Simulation summary

formula; symmetry; system; experiment; theory; remark; result
BiInPt₅; P4/mmm, no. 123; tin replacing bismuth (Sn_Bi), 1 in 4; -; r2SCAN meta-GGA; -; "lattice constant a 4.014 Å; lattice constant c 7.822 Å; mean distance from the doped site to its 8 nearest neighbours 2.742 Å; change in volume per atom -0.955 %"
VSr₃Si₂O₈; P-3m1, no. 164; neutral vanadium antisite on the silicon site, 42-atom cell; -; BEEF-vdW; doubtful; "net spin moment of the cell 8 μB; largest spin moment on one atom 2.483 μB"
ZnSiO₃; Pnma, no. 62; -; ZnSiO3 (high-pressure P21/c clinopyroxene): bulk modulus = 68 GPa (K0 of high-pressure phase); DFT (PBEsol); -; bulk modulus 263 GPa
Ag₂SrSeTe(11-20) slab; P3m1, no. 156; 4.5 Å film; -; r2SCAN meta-GGA; -; computed smallest direct gap 1.874 eV
InIr₄Sc₅(1 0 1) slab; P4/mmm, no. 123; 9.2 Å film; -; vdW-DF-cx; -; work function 2.99 eV
BaPb3; R-3m; -; -; r2SCAN meta-GGA; -; volume 34.2 Å³ per atom
AlAgTe₂; I-42d, no. 122; mercury replacing aluminum (Hg_Al), 1 in 8; -; r2SCAN meta-GGA; -; "lattice constant a 6.345 Å; lattice constant c 12.34 Å; mean distance from the doped site to its 4 nearest neighbours 2.814 Å; change in volume per atom 0.988 %"
Ga₂AuBa(0 0 1) slab; Cmcm, no. 63; 10.8 Å film; -; DFT (PBEsol); -; density of states within about 0.2 eV of the Fermi level 0.770 states/eV per atom